Computed values

rMS-RPBEl predicts that SrZnGa4 (space group P6/mmm) has a mean atomic volume of 21 Å3/atom. PBEsol+U predicts that GdIr2Ga2 (space group I4/mmm) (+2% uniaxial strain along [001], other dimensions held) has an average DOS within approximately ±0.2 eV of the Fermi level of 0.507 states/eV per atom, a DOS spin polarization near EF of -4.18 % and a maximum local spin moment of 6.928 μ_B.